Computed values

- CaHf4N5 (R-3m): r2SCAN permittivity at 633 nm (ε1) -10, permittivity at 633 nm (ε2) 1.8
- tetragonal Ti4CuZn3 (#123): r2SCAN permittivity at 633 nm (ε1) 0.88, permittivity at 633 nm (ε2) 17
- tetragonal SrPd4SnAs2 (#123): r2SCAN permittivity at 633 nm (ε1) -6.2, permittivity at 633 nm (ε2) 14
- Zr5Ni (Cm): r2SCAN permittivity at 633 nm (ε1) -4.0, permittivity at 633 nm (ε2) 23
- orthorhombic CaMg4Ag (#51): r2SCAN permittivity at 633 nm (ε1) -20, permittivity at 633 nm (ε2) 17
- CoNi2Pt (I4/mmm): r2SCAN permittivity at 633 nm (ε1) -11, permittivity at 633 nm (ε2) 30
- monoclinic CoAsTe (#14): r2SCAN permittivity at 633 nm (ε1) 21, permittivity at 633 nm (ε2) 22
- monoclinic CaNi9Si3 (#12): r2SCAN permittivity at 633 nm (ε1) -7.6, permittivity at 633 nm (ε2) 20
- orthorhombic HfZrP (#62): r2SCAN permittivity at 633 nm (ε1) 2.8, permittivity at 633 nm (ε2) 21
- monoclinic V3W2 (#12): r2SCAN permittivity at 633 nm (ε1) -0.10, permittivity at 633 nm (ε2) 25
- orthorhombic Sr3Zn3Al2 (#63): r2SCAN permittivity at 633 nm (ε1) -5.1, permittivity at 633 nm (ε2) 18
- Ca4Cu3In (Pmm2): r2SCAN permittivity at 633 nm (ε1) -10, permittivity at 633 nm (ε2) 8.9